| Crystal | System | Theory | Result |
|---|---|---|---|
| gaseous Cu(P(CH3)3)(acac) | acac: acetylacetonate | ωB97X-D3(BJ) | magnitude of the dipole moment 3.92 D |
| Nb + Pt system (two neutral atoms in free space) | lowest state identified, negative values mean the platinum end is negative | scalar-relativistic r2SCAN | dipole moment at a separation of 0.35 Å -0.83 D; dipole moment at a separation of 0.4 Å -6.32 D; dipole moment at a separation of 0.45 Å -2.26 D; dipole moment at a separation of 0.5 Å -1.93 D; dipole moment at a separation of 0.6 Å -3.37 D; dipole moment at a separation of 0.7 Å -5.42 D |
| C + Ti system (two neutral atoms in free space) | lowest state identified, negative values mean the titanium end is negative | scalar-relativistic r2SCAN | dipole moment at a separation of 0.1 Å 2.15 D; dipole moment at a separation of 0.125 Å 3.92 D; dipole moment at a separation of 0.15 Å 3.81 D; dipole moment at a separation of 0.2 Å 3.45 D; dipole moment at a separation of 0.25 Å 3.00 D; dipole moment at a separation of 0.3 Å 2.47 D |
| gaseous PtHCl(PF3)3 | - | ωB97X-D3(BJ) | magnitude of the dipole moment 3.31 D |
| gaseous HfCl3(NHMe) | - | PBE0-D3(BJ) | permanent electric dipole moment 3.00 D; ε_HOMO -7.72 eV; calculated ε_LUMO − ε_HOMO 6.17 eV; ZPE 149.6 kJ mol⁻¹; standard molar entropy at 298 K 427 J/(mol K); harmonic vibrational frequency of the most intense IR band 494 cm-1 |
| an isolated pair of neutral B and Cl atoms | lowest electronic state found, positive if the Cl end is positive | scalar-relativistic r2SCAN | dipole moment at a separation of 0.3 Å -3.51 D; dipole moment at a separation of 0.35 Å -3.27 D; dipole moment at a separation of 0.4 Å -3.06 D; dipole moment at a separation of 0.45 Å -2.85 D; dipole moment at a separation of 0.5 Å -2.65 D; dipole moment at a separation of 0.6 Å -2.37 D |
| gaseous Mo(OH)2Cl2 | - | ωB97X-D3(BJ) | magnitude of the dipole moment 1.90 D |
| gaseous SnCl3(SH) | - | PBE0-D3(BJ) | permanent electric dipole moment 1.68 D; ε_HOMO -8.49 eV; calculated ε_LUMO − ε_HOMO 5.61 eV; ZPE 33.4 kJ mol⁻¹; standard molar entropy at 298 K 400 J/(mol K); harmonic vibrational frequency of the most intense IR band 392 cm-1 |